Calculated properties

formula & symmetry & case & functional & remark & result \\
\hline
ferroelectric orthorhombic hafnium(IV) oxide & - & C-Si pair ($\mathrm{C_{O}}$–$\mathrm{Si_{Hf}}$), lowest-energy configuration for each charge state & HSE & the supercell may bias an open shell's anisotropy; not checked against measurements & sensitivity of the defect formation energy to biaxial tensile strain in the (001) plane, charge state +1, electron chemical potential at the VBM -129 meV/%; strain derivative of the defect formation energy under uniaxial tension along [100], charge state +1, Fermi level at the VBM -28 meV/% \\
monoclinic zirconium(IV) oxide & P2$_1$/c, No. 14 & Cl-F pair ($\mathrm{Cl_{O}}$–$\mathrm{F_{O}}$), lowest-energy configuration for each charge state & HSE & the supercell may bias an open shell's anisotropy; not checked against measurements & sensitivity of the defect formation energy to biaxial tensile strain in the (001) plane, charge state +1, electron chemical potential at the VBM -199 meV/%; strain derivative of the defect formation energy under uniaxial tension along [100], charge state +1, Fermi level at the VBM 3 meV/% \\
cubic Y2O3 & Ia-3 & Si on Y's site, in its lowest form at each charge & HSE & the supercell may bias an open shell's anisotropy; not checked against measurements & minimum dE_f/dε over defect orientations for biaxial tensile strain in the (001) plane, q = +2, E$_F$ at the VBM 50 meV/%; (dE_f/dε_∥)_max over orientations, (001) biaxial strain, tension positive, q = +2, E$_F$ = E$_{VBM}$ 119 meV/%; lowest slope of formation energy vs. tensile strain among defect orientations, uniaxial stress along [110], charge +2, Fermi level at the valence band maximum 15 meV/%; formation energy change per unit tensile strain under [110] uniaxial stress, highest value over orientations, q = +2, E$_F$ at the valence band maximum 74 meV/% \\
InGaZnO$_4$ (indium gallium zinc oxide) & P2/m, No. 10 & Ir atom occupying a Ga lattice site, chemically ordered cations, lowest-energy relaxed structure in each charge state & HSE & the supercell may bias an open shell's anisotropy; not checked against measurements & rate of change of formation energy with (001) in-plane biaxial tensile strain at charge 0 -83 meV/%; strain derivative of the defect formation energy under uniaxial tension along [100], charge state 0 1 meV/% \\
HfZrO4 & Pc & F on O's site next to W on Hf's site, an ordered alloy, in its lowest form at each charge & DD-r2SCAN & the supercell may bias an open shell's anisotropy; not checked against measurements & sensitivity of the defect formation energy to biaxial tensile strain in the (001) plane, charge state -1, electron chemical potential at the VBM -49 meV/%; strain derivative of the defect formation energy under uniaxial tension along [100], charge state -1, Fermi level at the VBM 8 meV/% \\
rutile SnO2 & P42/mnm & W on Sn's site, in its lowest form at each charge & r²SCAN & the supercell may bias an open shell's anisotropy; not checked against measurements & sensitivity of the defect formation energy to biaxial tensile strain in the (001) plane, charge state +1, electron chemical potential at the VBM 93 meV/%; strain derivative of the defect formation energy under uniaxial tension along [100], charge state +1, Fermi level at the VBM 19 meV/% \\
rutile germanium(IV) oxide & P4$_2$/mnm, No. 136 & Ru atom occupying a Ge lattice site, lowest-energy configuration for each charge state & HSE & the supercell may bias an open shell's anisotropy; not checked against measurements & sensitivity of the defect formation energy to biaxial tensile strain in the (001) plane, charge state +1, electron chemical potential at the VBM -65 meV/%; strain derivative of the defect formation energy under uniaxial tension along [100], charge state +1, Fermi level at the VBM -18 meV/% \\
sinoite (disilicon dinitride oxide) & - & Co atom occupying a Si lattice site, lowest-energy configuration for each charge state & r²SCAN & the supercell may bias an open shell's anisotropy; not checked against measurements & rate of change of formation energy with (001) in-plane biaxial tensile strain at charge 0 -101 meV/%; strain derivative of the defect formation energy under uniaxial tension along [100], charge state 0 -50 meV/% \\
beta-gallium sesquioxide & C2/m, No. 12 & N-Ti pair ($\mathrm{N_{O}}$–$\mathrm{Ti_{Ga}}$), lowest-energy configuration for each charge state & r²SCAN & the pair may not be bound; the supercell may bias an open shell's anisotropy; not checked against measurements & sensitivity of the defect formation energy to biaxial tensile strain in the (001) plane, charge state +1, electron chemical potential at the VBM -86 meV/%; strain derivative of the defect formation energy under uniaxial tension along [100], charge state +1, Fermi level at the VBM -28 meV/% \\
beta-trisilicon tetranitride & P6$_3$/m, No. 176 & Si-site vacancy, lowest-energy configuration for each charge state & HSE & the supercell may bias an open shell's anisotropy; not checked against measurements & rate of change of formation energy with (001) in-plane biaxial tensile strain at charge 0 84 meV/%; rate of change of the formation energy with uniaxial-stress tensile strain along [100], q = 0, lowest value over orientations -22 meV/%; strain derivative of the defect formation energy for uniaxial stress along [100] (tensile strain positive), charge state 0, maximum over defect orientations 115 meV/% \\
α-quartz SiO2 & P3221 & Se on O's site, in its lowest form at each charge & r²SCAN & the supercell may bias an open shell's anisotropy; not checked against measurements & sensitivity of the defect formation energy to biaxial tensile strain in the (001) plane, charge state +1, electron chemical potential at the VBM -83 meV/%; lowest slope of formation energy vs. tensile strain among defect orientations, uniaxial stress along [100], charge +1, Fermi level at the valence band maximum -72 meV/%; formation energy change per unit tensile strain under [100] uniaxial stress, highest value over orientations, q = +1, E$_F$ at the valence band maximum -15 meV/% \\
hexagonal lanthanum sesquioxide & P$\bar{3}$m1, No. 164 & Al-F pair ($\mathrm{Al_{La}}$–$\mathrm{F_{O}}$), lowest-energy configuration for each charge state & r²SCAN & the supercell may bias an open shell's anisotropy; unreliable, as a carrier is only weakly bound; not checked against measurements & rate of change of formation energy with (001) in-plane biaxial tensile strain at charge 0 159 meV/%; rate of change of the formation energy with uniaxial-stress tensile strain along [100], q = 0, lowest value over orientations 7 meV/%; strain derivative of the defect formation energy for uniaxial stress along [100] (tensile strain positive), charge state 0, maximum over defect orientations 50 meV/% \\